Calculated properties

* Zn-Ta co-doped h-BN-like GaN (16.7% Zn, 8.33% Ta of cation sites), constrained to be planar, fully relaxed Ga36Zn8Ta4N48 supercell, one special quasi-random structure: r2SCAN+rVV10 volume per cation site 22.61 Å³, c/a ratio 1.391
* antipolar orthorhombic (Pbca) HfO2 with W on 6.25% of the cation sites and charge-compensating vacancies on 3.12% of the cation sites, fully relaxed Hf29W2O64 supercell, one special quasi-random structure: r2SCAN+rVV10 volume per cation site 32.62 Å³
* antipolar orthorhombic (Pbca) Hf0.5Zr0.5O2 with Mg on 3.12% of the cation sites and compensating vacancies on 1.56% of the O sites, clamped to the polar phase's (111) plane at 0% biaxial strain, in its own lowest orientation, one quasi-random Zr16Hf15MgO63 cell: r2SCAN+rVV10 volume per cation site 33.43 Å³, mean in-plane stress (positive if tensile) 1.5 GPa
* Si,C-codoped wurtzite AlN with 8.33% of the cation sites occupied by Si and 8.33% of the anion sites by C, fully relaxed Al44Si4C4N44 supercell, one special quasi-random structure: r2SCAN+rVV10 volume per cation site 20.75 Å³, c/a ratio 1.603, mean internal parameter u 0.3818